Simulation summary

trigonal In3GaPAs3 (space group P3m1) by r2SCAN+D4 -> heat of formation -0.36 eV/atom
tetragonal CuGa4AlTe8 (space group P-42m), point defect Si_Ga, 1 in 8 by TM (remark: doubtful) -> total magnetization of the cell 0.393 Bohr magnetons, largest local spin magnetic moment μ_spin 0.044 Bohr magnetons
hexagonal Ni12CrGe5 (space group P-62m), far pair by MS-PBEl -> electronic density of states near the Fermi level (within about 0.4 eV) 0.651 states/eV per atom, spin polarisation of the electronic states near the Fermi level 9.88 %, total magnetization of the cell 7.854 Bohr magnetons, largest local spin magnetic moment μ_spin 3.049 Bohr magnetons
orthorhombic Pt4NiGa (space group Cmmm), (010) facet, 11.1 Å film by BLYP -> electronic density of states near the Fermi level (within about 0.2 eV) 0.911 states/eV per atom, spin polarisation of the electronic states near the Fermi level -32.95 %, largest local spin magnetic moment μ_spin 0.693 Bohr magnetons
tetragonal PbF3 (space group I4/mmm) by vdW-DF -> CBM effective mass 0.49 m_0
VTlF2, (11-20) slab, about 10 Å thick (on the ordered crystal's own axes), with Ga for the outermost Tl by r2SCAN -> net spin moment 0.75 μB/atom
monoclinic titanium dichloride (space group C2/m), isolated sheet, 1 layer by HSEsol -> theoretical band gap Eg 0.99 eV
monoclinic scandium tantalate (space group P21) by SevenNet-0 (machine-learned potential) -> heat of formation -3.20 eV/atom
rhombohedral ScGa3Al3N7 (space group R3m), point defect C_N (site 4 of 7), 3.57% C by HSE06 -> theoretical max. energy gap near EF 1.861 eV, theoretical electronic gap between occupied and empty levels 0.000 eV
CaZrNbVO8 (space group I-4m2) by SevenNet-l3i5 (machine-learned potential) -> arithmetic mean of the Voigt and Reuss shear moduli 36.79 GPa, VRH Young's modulus 100.7 GPa, stiffness matrix element C11 205.2 GPa, stiffness matrix element C12 76.75 GPa, stiffness matrix element C13 83.15 GPa, stiffness matrix element C33 258.1 GPa
hexagonal HfNi6Ge6 (space group P6/mmm) by PET-OMat-S (machine-learned potential) -> compression modulus 145 GPa
tetragonal TiNbSi2As2 (space group P4mm), point defect Mn_Ti, 1 in 4 by PBEsol+DMFT -> maximum PM-phase persistent d-shell moment 1.378 Bohr magnetons, largest instantaneous d-shell magnetic moment 2.372 Bohr magnetons
orthorhombic VCr2Pt8 (space group Immm), (001) facet, 5.8 Å film by vdW-DF2 (remark: doubtful: it includes the strain energy of another functional's geometry) -> E_surf 1.30 J/m²
Sb4Se3 (space group R-3m), neutral Sb interstitial, 28-atom cell by r2SCAN+rVV10 -> theoretical electronic gap between occupied and empty levels 0.000 eV
monoclinic RuPt4NiSi4 (space group Pm) by HISS+SOC -> electronic density of states near the Fermi level (within about 0.4 eV) 0.291 states/eV per atom
D019 WIr3 (space group P63/mmc) by PBEsol -> heat of formation -0.36 eV/atom
cubic Ca8PN4 (space group F-43m) by PBEsol -> electronic density of states near the Fermi level (within about 0.4 eV) 0.196 states/eV per atom, arithmetic mean of the Voigt and Reuss shear moduli 9.88 GPa, VRH Young's modulus 27.86 GPa, stiffness matrix element C11 56.64 GPa, stiffness matrix element C12 49.50 GPa, stiffness matrix element C44 18.95 GPa
monoclinic ScBi3Se6 (space group P21/m), (010) facet, 6.0 Å film by r2SCAN -> CBM depth below vacuum 4.23 eV
tetragonal Ni4AuGa3 (space group P4/mmm), neutral point defect Ni_Ga (site 2 of 3), 32-atom cell, from the pure elements by PBEsol -> defect formation energy 1.06 eV
A15 V3Pt (space group Pm-3n), point defect Pb_Pt, 1 in 8 by rev-vdW-DF2 -> electronic density of states near the Fermi level (within about 0.4 eV) 1.187 states/eV per atom
tetragonal MnCoZn2 (space group I4/mmm) by SOGGA -> theoretical band gap Eg 0.00 eV
rhombohedral Ti6GaC (space group R-3) by PET-OMat-S (machine-learned potential) -> stiffness matrix element C44 48.49 GPa, Poisson's ratio (Voigt–Reuss–Hill average) 0.320, polycrystalline longitudinal elastic wave velocity vl 6.123 km/s, transverse elastic wave velocity in the polycrystal 3.150 km/s, elastic Debye temperature θD 419.6 K
rhombohedral Sc2CF2 (space group R-3m) by vdW-DF2 -> CBM effective mass 0.72 m_0
hexagonal SnZnSe2 (space group P63mc), neutral point defect Vac_Se (next to 3 Sn), 32-atom cell, from the pure elements by OFR2 (remark: doubtful: it includes the strain energy of another functional's geometry) -> defect formation energy 1.61 eV
monoclinic Zr4Nb2Fe3Zn3 (space group C2/m) by PBEsol -> net spin moment 0.17 μB/atom
cubic MgYAgCu (space group F-43m), neutral point defect Vac_Ag, 32-atom cell, from the pure elements by BLYP (remark: doubtful: it includes the strain energy of another functional's geometry) -> defect formation energy 0.47 eV
CaMg3Nb2N6 (space group P1) by r2SCAN -> density 4.055 g cm⁻³, average nearest-neighbor distance 2.028 Å, lattice parameter a 5.763 Å, lattice parameter b 5.790 Å, cell length c 5.856 Å, average distance from Ca to its 5 nearest neighbors 2.322 Å
monoclinic Y3RhNi (space group P21/m) by vdW-DF3-opt2 -> electronic density of states near the Fermi level (within about 0.2 eV) 0.810 states/eV per atom
tetragonal Hf5VRu4 (space group P4/mmm), (101) facet, 12.6 Å film by vdW-DF (remark: not the ground state; doubtful: it includes the strain energy of another functional's geometry) -> E_surf 2.63 J/m²
orthorhombic WRh2Co (space group Amm2), point defect Al_Co, 1 in 8 by PBEsol+DMFT -> maximum PM-phase persistent d-shell moment 0.341 Bohr magnetons, largest instantaneous d-shell magnetic moment 1.513 Bohr magnetons
rhombohedral TiTa2Ru4Al (space group R-3m) by r2SCAN+SOC -> theoretical band gap Eg 0.00 eV
PbZnTe2, neutral point defect Vac_Zn in a sheet, 36-atom cell by HISS (remark: doubtful) -> total magnetization of the cell 0.000 Bohr magnetons